Crystal & Symmetry & System & Functional & Surface energy σ [J m⁻²] \\
\hline
rock-salt SnP & Fm-3m & (001) surface, 11.2 Å film & SevenNet-0 (machine-learned potential) & 0.3 \\